formula; space group; case; method; remark; result
monoclinic HfO2; P21/c; Al on Hf's site next to Ta on Hf's site, charge -1, spin 1/2, about C1 symmetry, nucleus: Hf with 7 O at 2.05 to 2.29 Å, 3.24 Å from the atom with the most spin; HSE06; "hardly checked against measurements for such a metal; the isotropic part lacks core polarization"; "principal ¹⁷⁷Hf hyperfine value (smallest in size) -6.94 MHz; principal ¹⁷⁷Hf hyperfine value (middle in size) -8.84 MHz; principal ¹⁷⁷Hf hyperfine value (largest in size) -10.5 MHz"
amorphous InGaZnO4 with 6.9 OH/nm²; -; "band of the bend of OH bonded to Ga and Si (the lower in wavenumber of 2 such; one mode per cell) at the reacting site after the step O-SiH2(NHtBu)* + H2O → O-SiH2(OH)* + tBuNH2 (earlier: SiH2(NHtBu)2 binds at O-H and loses NHtBu as tBuNH2), lateral cell size 1.2 nm²"; r²SCAN+rVV10; "such values missed their lab check in r2SCAN+rVV10; one small patch, and a learned potential made the glass; the product may have lower forms; less sure, as it couples to atoms that were held"; "harmonic wavenumber 421 cm-1; harmonic wavenumber with D in place of H 303 cm-1"
iridium monosilicide; Pnma, orthorhombic; freestanding 0.83 nm (101) film, 12 atomic planes, both surfaces ending in Ir 0.21 Å above the adjacent Si plane as cut; PBEsol on rescaled r²SCAN geometries; not checked against measurements; "excess energy over the bulk crystal (0 K) 0.536 eV/atom; excess energy per nominal surface area (0 K) 2.54 J/m²"
a free-standing (011) film of 8 cation layers cut from monoclinic (P21/c) Hf0.5Zr0.5O2; -; Hf and Zr in alternate planes, with 1 HF taken up on each face per 38 Å² cell; one-shot HSE06 on r²SCAN+rVV10 orbitals and geometries; "not checked against measurements; sensitive to the arrangement of H; the k-mesh can miss a band edge"; "electron affinity (from the bulk band edge, face with the higher vacuum level) 2.91 eV; electron affinity (from the bulk band edge, face with the lower vacuum level) 2.85 eV"
CH2C(a) → CHC(a) + H(a) on Ti5Si3(0001)-Si/Ti; -; -; RPBE//rev-vdW-DF2; "not checked against measurements; the program warned about an electronic state; an adsorbed atom has sunk below the surface"; reaction energy (each species adsorbed separately) -1.95 eV
clean Mo(110); -; "C atom (bonded to 3 H and N; one of 8 alike) of intact adsorbed Hf(NMe2)4, θ = 0.89 nm⁻²"; RPBE ΔSCF on r²SCAN+rVV10 geometries; "not checked against measurements; the hole is probably overscreened in this small cell; a charge-transfer final state, so the main line may lie higher"; core-level C 1s binding-energy shift (relative to C bonded to 3 H and N in gaseous Hf(NMe2)4, a mean over 8 such atoms, after adding the adsorbate-free surface's work function) 0.06 eV
Ga-Zn-O in the amorphous phase (Ga:Zn at. ratio 1:1); -; "O atom (bonded to 1 Ga and 3 Zn; 2.82 Å from the defect) at an O vacancy holding one H (charge +1; as H on metal; the missing O was bonded to 2 Ga and 1 Zn; nearest metals Ga at 1.5 Å, Ga at 2.1 Å, Zn at 2.3 Å, Ga at 3.3 Å and Ga at 3.4 Å)"; r2SCAN; "such values missed their lab check; a learned potential made the glass"; "quadrupole coupling C_Q of ¹⁷O -3.56 MHz; field-gradient asymmetry η 0.08"
In-Ga-O in the amorphous phase (In:Ga at. ratio 1:5); -; "O atom (bonded to 1 In and 2 Ga; 3.17 Å from the defect) at an O vacancy holding two H (charge 0; as two H on metals; the missing O was bonded to 1 In and 2 Ga; nearest metals Ga at 2.0 Å, In at 2.0 Å, Ga at 2.4 Å, Ga at 3.0 Å and Ga at 3.2 Å)"; LAK on r²SCAN geometries; "such values missed their lab check; a learned potential made the glass"; quadrupole coupling C_Q of ¹⁷O 2.88 MHz
the reaction Ni(tmeda)Cl* + AlH3Cl* → NiH(tmeda)Cl* + AlH2Cl* on Al-terminated NiAl(100); -; tmeda: tetramethylethylenediamine; rev-vdW-DF2; this method puts whole depositions too far uphill; reaction energy (each species adsorbed separately) -0.10 eV
4H-carborundum; P6_3mc, hexagonal; complex of a C vacancy and a vanadium-for-Si substitution, 4H polytype, charge -2, spin 1/2, on the hexagonal site of C and the quasi-cubic site of Si, about Cs symmetry, nucleus: C with 4 Si at 1.88 to 1.91 Å, 2.85 Å from the atom with the most spin; PBEsol on HSE06 geometries; -; "isotropic ¹³C hyperfine coupling a -5.61 MHz; axial ¹³C hyperfine coupling b (A∥ = a + 2b) -0.39 MHz; net spin on the atom (in its Voronoi cell) -0.004 electrons"
loss of one H atom from adsorbed CHOH to the Rh(100) surface, leaving HCO* and H*; -; -; r²SCAN+rVV10//rev-vdW-DF2; "the same calculation in rev-vdW-DF2 missed its lab check; further bonds break past the saddle"; activation barrier from the adsorbed reactant 0.58 eV
In-Zn-O in the amorphous phase (In:Zn at. ratio 1:3); -; H on metal at interstitial H (charge -1); r2SCAN; "such values missed their lab check, which had only other elements; a learned potential made the glass; some sites may ionize in a larger cell; some sites aren't minima in HSE06; some sites include a lasting rearrangement of the glass; most sites probably have a lower form"; "size of the quadrupole coupling C_Q of ²H (mean over 28 sites) 0.056 MHz; size of the quadrupole coupling C_Q of ²H (lowest of 28 sites) 0.026 MHz; size of the quadrupole coupling C_Q of ²H (highest of 28 sites) 0.088 MHz; scatter (1σ) of the size of the quadrupole coupling C_Q of ²H (over 28 sites) 0.014 MHz; size of the quadrupole coupling C_Q of ²H (mean over the 3 sites where it's bonded to 1 In and 1 Zn) 0.069 MHz; size of the quadrupole coupling C_Q of ²H (mean over the 4 sites where it's bonded to 1 In and 2 Zn) 0.051 MHz"
tetragonal HfO2:Sc,P (P42/nmc, 9.38% Sc and 9.38% P relative to all cations); -; zero stress, one Hf26Sc3P3O64 special quasirandom structure (SQS); HSE06 on r²SCAN+rVV10 geometries; "the same calculation in r2SCAN+rVV10 missed its lab check; the tetragonal cell is distorted, and is tetragonal only on average"; energy relative to the polar Pca21 phase -125.8 meV per formula unit
elementary step H2O* ⟶ OH* + H* on an Ir(111) surface precovered with hexafluoroacetylacetonate at 1.9 nm⁻²; -; 1.61 nm² cell, hfac: hexafluoroacetylacetonate; rev-vdW-DF2; "this method missed its lab check on clean surfaces' barriers; the layer rearranges into a higher form than its reference, and a lower one may exist"; "activation barrier from the adsorbed reactant 1.04 eV; reverse activation barrier from the separately adsorbed products 0.52 eV"
Mg at the coincidence interface of Ir(111) with Al-terminated α-Al2O3(0001); -; one solute atom per 0.77 nm², matched at 3:1 surface cells, rotated by 30°, Al2O3 strained by -1.1% and -1.1%; PBEsol; "the same calculation in r2SCAN missed its lab check; an idealized interface, with no sites tried inside the Al2O3; the cell's two interfaces act on each other across the thin layer"; Rice-Wang change in the work of separation per solute atom (negative if embrittling) (solute on the Ir fracture surface) -0.38 eV
zinc blende gallium monophosphide; -; Cu-for-Ga substitution, spin-1/2 center with charge -1 and roughly C1 symmetry; DD-PBE0 on HSE06 geometries; -; "net spin on all the Cu atoms 0.25 electrons; net spin on all the Ga atoms 0.10 electrons; net spin on all the P atoms 0.65 electrons"